First-principles data

Q: What does r2SCAN+rVV10 give for Janus monolayer TaOClBr of NbOI2 type with Cl on top and Br on the bottom (relaxed from a polar start) (remark: not checked against measurements; it has no polar well)?
A: The Ta-O distance for Ta with 6 neighbors is 1.92 Å, the minimum Ta–Cl distance for 6-fold coordinated Ta is 2.45 Å, the largest Ta-Cl separation within the 6-atom coordination shell of Ta is 2.54 Å, the minimum Ta–Br distance for 6-fold coordinated Ta is 2.57 Å and the largest Ta-Br separation within the 6-atom coordination shell of Ta is 2.65 Å.